Simulation summary

Q: What does r2SCAN meta-GGA give for Sc4Zr3Ta4C8 in C2/m (remark: the magnetic order is undecided)?
A: The magnetic moment is 0.05 μB/atom.

Q: What does r2SCAN meta-GGA give for Ba2Sc2O5 in Ima2?
A: The magnetic moment is 0.00 μB/atom.

Q: What does HSE06 hybrid DFT give for MgZn5O6 in Pmn21?
A: The magnetic moment is 0.00 μB/atom.

Task: estimate the r2SCAN+rVV10 result for Ba7Cu2Bi in P4bm (remark: the magnetic order is undecided).
Answer: magnetic moment 0.14 μB/atom

Q: What does r2SCAN meta-GGA give for TlSr2RhNb2O9 in P-3m1?
A: The magnetic moment is 0.00 μB/atom.

Task: estimate the r2SCAN meta-GGA result for W2ReRh3 in P2/c.
Answer: magnetic moment 0.00 μB/atom

Task: estimate the HSE06 hybrid DFT result for vanadium dioxide in P2_1/c.
Answer: magnetic moment 0.33 μB/atom

Q: What does r2SCAN meta-GGA give for HoIrSb in Pnma (remark: 4f moments left out)?
A: The magnetic moment is 0.00 μB/atom.

Task: estimate the BEEF-vdW result for Li12Ni9Al26Si in P-3m1.
Answer: magnetic moment 0.00 μB/atom

Q: What does r2SCAN meta-GGA give for Ti8Ru13Ge7 in R3m (remark: the magnetic order is undecided)?
A: The magnetic moment is 0.08 μB/atom.

Task: estimate the r2SCAN meta-GGA result for BaSrSmGaS5 in Ima2 (remark: 4f moments left out).
Answer: magnetic moment 0.00 μB/atom

Q: What does r2SCAN+rVV10 give for NaSc2Ta2N5 in R-3m?
A: The magnetic moment is 0.00 μB/atom.

Q: What does DFT (PBEsol) give for β-lanthanum?
A: The magnetic moment is 0.00 μB/atom.

Q: What does LAK give for Mg7Be8Al2Si15P32 in P-4?
A: The magnetic moment is 0.00 μB/atom.

Task: estimate the r2SCAN meta-GGA result for Cu4Te2BrCl in I-42m.
Answer: magnetic moment 0.00 μB/atom

Q: What does r2SCAN meta-GGA give for Y2AuAlO5 in P-6m2?
A: The magnetic moment is 0.00 μB/atom.

Q: What does r2SCAN meta-GGA give for MnAu3Sn4 in P-3m1?
A: The magnetic moment is 0.48 μB/atom.

Task: estimate the r2SCAN meta-GGA result for rutile TiO2 in P42/mnm.
Answer: magnetic moment 0.00 μB/atom

Task: estimate the r2SCAN+U result for nickel aluminate in P4_122.
Answer: magnetic moment 0.00 μB/atom

Q: What does r2SCAN meta-GGA give for Ca3Bi2Fe2O9 in Cmc2_1?
A: The magnetic moment is 0.00 μB/atom.

Q: What does r2SCAN meta-GGA give for Hf6Ti3C2N6 in P-31m?
A: The magnetic moment is 0.00 μB/atom.

Task: estimate the HSE06+D3 result for copper(II) fluoride in Cmc2_1.
Answer: magnetic moment 0.00 μB/atom

Task: estimate the r2SCAN meta-GGA result for NaBaTeF in P4/nmm.
Answer: magnetic moment 0.00 μB/atom

Task: estimate the DFT-LDA result for molybdenum digermanide in C2/m.
Answer: magnetic moment 0.00 μB/atom

Task: estimate the HSE06 hybrid DFT result for CuIn(CO3)2 in R-3.
Answer: magnetic moment 0.00 μB/atom

Q: What does r2SCAN meta-GGA give for BaThPt4 in F-43m?
A: The magnetic moment is 0.00 μB/atom.

Q: What does r2SCAN+rVV10 give for LaPr2AlN4 in Ima2 (remark: 4f moments left out)?
A: The magnetic moment is 0.00 μB/atom.

Q: What does r2SCAN meta-GGA give for Ac6MoO12 in R-3?
A: The magnetic moment is 0.00 μB/atom.

Q: What does r2SCAN meta-GGA give for Ti2MnOs3 in P-3m1?
A: The magnetic moment is 0.55 μB/atom.

Q: What does r2SCAN meta-GGA give for Rb2Ir3O8 in R-3m (remark: the magnetic order is undecided)?
A: The magnetic moment is 0.00 μB/atom.

Task: estimate the r2SCAN+rVV10 result for LiInSeS in C2/m.
Answer: magnetic moment 0.00 μB/atom

Task: estimate the r2SCAN meta-GGA result for Hf4Si3As5 in Pmm2.
Answer: magnetic moment 0.00 μB/atom